Calculated properties

GaSb in F-43m, recoiling Ga atom, bonded to 4 Sb, 144-atom cell at 0 K, kicked along [-1 1 0.2], 43° from pointing at a bonded neighbour, on a line that passes 0.6 Å from the Ga atom 4.3 Å ahead | r²SCAN molecular dynamics (remark: not checked against measurements; from the kinematics of one head-on collision with a free atom) | E_min of Xe ions to transfer Ed (any surviving defect) 7.99 eV | electron beam energy threshold for any lasting displacement damage 193 keV
beta-gallia, Re_Ga center, charge +3, spin 1/2, on the Ga site with 6 O at a mean 2.00 Å, about Cs symmetry, nucleus: Ga with 6 O at 1.89 to 2.16 Å, 3.17 Å from the atom with the most spin, mean of 2 alike | r²SCAN on HSE06 geometries | ⁶⁹Ga nuclear quadrupole coupling eQV_zz/h 17.7 MHz | Voronoi spin population of the atom 0.014 electrons
Ca dissolved interstitially in a-SiCN:H with 21% H, 0 charge state, average over supercells | r²SCAN (remark: not checked against measurements; the glass is a bond-switching model; the guest binds to a flaw of the glass in some cells; may be too low, as a lower state was found) | Em (10 Å, from lowest-energy site) 3.20 eV
Ca adsorbed on free-standing single-layer 2H-WSe2 | HSE06 (remark: lacks dispersion, which matters here; such sites, shapes and spins missed their lab check) | distance from Ca to the nearest Se atom, charge state q = 0 3.06 Å | h_Ca above the outer atomic plane (q = 0) 2.40 Å | atomic charge of Ca by Bader partitioning, total charge 0 0.83 e
bare (001) surface of monoclinic ZrO2, etch step Br2(g) → Br (on 1 O) + Br (on 2 Zr), with the surface's O-Zr and Zr-O formed, and O-Zr and Zr-O parted (Br2 breaking its Br-Br bond), 1.07 nm² supercell | HSE06-D3(BJ)//r²SCAN+rVV10 (remark: not checked against measurements; the surface is metastable, as it has a lower form) | reaction energy referenced to the separated reactants -1.78 eV
Mo (bcc) sigma-5 (310)[001] symmetric tilt boundary containing Li, on the most open Mo site of the GB, 1 solute/0.78 nm² | r²SCAN (remark: this method missed its lab check) | E_seg vs. substitutional solute in bulk Mo (E_seg < 0: segregation favored) -0.17 eV
α-Al2O3(0001) after chlorination, with 5.1 terminal Cl/nm² and 5.1 bridging OH/nm², reaction O-H* + HfCl4 → O-HfCl3* + HCl (first ligand exchange), cell area 1.37 nm² | r²SCAN+rVV10 | pre-reaction HOMO level of the slab relative to E_vac -8.76 eV | lowest unoccupied energy level of the starting slab with respect to vacuum -2.81 eV | slab HOMO energy vs. vacuum after reaction (any gas-phase product removed) -7.92 eV | slab ε_LUMO referenced to the vacuum level (after the step, any evolved gas removed) -3.95 eV
amorphous In-Ga oxide (In:Ga = 1:2), O atom (bonded to 3 In at 2.04 to 2.30 Å), defect-free, quenched sample 6 | r²SCAN (remark: such values missed their lab check; a learned potential made the glass) | C_Q(¹⁷O) 5.79 MHz | electric-field-gradient (EFG) asymmetry η 0.51
the gas-phase abstraction Cu(Me-amd) + H → Cu(CH3NC(CH2)NCH3) + H2, Me-amd: N,N'-dimethylacetamidinate | CCSD(T)//ωB97X-D3(BJ) (remark: the same calculation in ωB97M-V missed its lab check on activation energies; its basis overbinds saddles with such heavy atoms, so the barrier is probably too low) | Δ‡H at 298 K (doublet PES, referenced to separated reactants) 31.3 kJ mol⁻¹
monoclinic hafnium dioxide, Mg_Hf–W_Hf pair, defect charge of 0 | r²SCAN (remark: such values missed their lab check) | defect-induced change in the 1s binding energy of one oxygen atom 3.0 Å from the center of the defect (initial-state model, relative to the perfect crystal) -0.36 eV | defect-induced change in the 1s binding energy of one oxygen atom 3.1 Å from the center of the defect (initial-state model, relative to the perfect crystal) 0.45 eV | defect-induced change in the 1s binding energy of one oxygen atom 3.3 Å from the center of the defect (initial-state model, relative to the perfect crystal) 0.52 eV | defect-induced change in the 1s binding energy of one oxygen atom 3.4 Å from the center of the defect (initial-state model, relative to the perfect crystal) -0.50 eV | defect-induced change in the 1s binding energy of one oxygen atom 3.8 Å from the center of the defect (initial-state model, relative to the perfect crystal) 0.43 eV | defect-induced change in the 1s binding energy of one oxygen atom 3.9 Å from the center of the defect (initial-state model, relative to the perfect crystal) -0.55 eV
indium zinc oxide (amorphous, 2 In per 1 Zn), Zn atom (bonded to 4 O; to 5 O without the defect; 1.85 Å from the defect) at an O vacancy (charge +2; the missing O was bonded to 1 In and 3 Zn; nearest metals Zn at 1.8 Å, Zn at 2.0 Å, In at 2.7 Å, Zn at 2.7 Å and In at 3.3 Å) | r²SCAN (remark: such values missed their lab check; a learned potential made the glass) | zinc-67 quadrupolar coupling C_Q 16.8 MHz | electric-field-gradient (EFG) asymmetry η 0.60
beta-Si3N4 in P63/m, Al on Si's site next to Si on N's site, on the N site with 3 Si neighbours at a mean 1.74 Å, net spin 1 μB at charge -1 and 0 μB at charge -2 | HSE06 (remark: one charge is never the lowest (negative U); the pair isn't bound at some charges) | (−/2−) charge transition level above the VBM 3.45 eV | (−/2−) charge transition level below the CBM 2.32 eV
Ge_Al defect near the interface between amorphous Al2O3 and the amorphous InGa3Zn2O8 beneath it, 0.1 Å from interface 1 in a-InGa3Zn2O8, coordinated by 5 O | TASK (remark: one site in one model; shallow levels aren't counted) | charge state stable throughout the band gap of amorphous InGa3Zn2O8 1 e
reaction Ir(EtCp)(chd)* → Ir(EtCp)* + chd* on Ir(111) precovered with 5.0 O per nm², 1.61 nm² cell, chd: 1,3-cyclohexadiene | rev-vdW-DF2 (remark: this method missed its lab check on clean surfaces' barriers; an adsorbed state may be short-lived; the path may rise further; only an estimate, as no saddle converged) | activation barrier relative to the adsorbed reactant 0.07 eV
pristine Co(0001), surface Co atom (bonded to 9 Co, and to Cl and W of the adsorbate; 0.2 Å above the adsorbate-free surface's top heavy atom; one of 3 alike) beside intact adsorbed WCl5, adsorbate coverage of 1.19 per nm² | RPBE ΔSCF on r²SCAN+rVV10 geometries (remark: its lab check passed, but had no case like this; its calibration, in a metal, may not carry over; about the mean of a spin-split line) | EB(Co 2p3/2) (EF = 0, calibrated to one experimental line) 778.15 eV
SiH2Cl2 adsorbed on hydroxylated MgO(111), with 13.1 bridging OH per nm², coverage 1.09 per nm², intact | r²SCAN+rVV10 (remark: not checked against measurements; at best metastable, as a reacted form is lower in r2SCAN+rVV10; a bond of the surface opens) | adsorbate binding energy Eb (more negative = stronger binding) -0.84 eV